Simulation summary

A Ga atom (bonded to 5 O at 1.89 to 2.10 Å) in amorphous InGaZnO₄ cooled from the melt at 3 K/ps (pristine, quenched model 1) was studied in LAK on r²SCAN geometries (remark: such values missed their lab check; a learned potential made the glass), where its C_Q(⁷¹Ga) equals -11.4 MHz.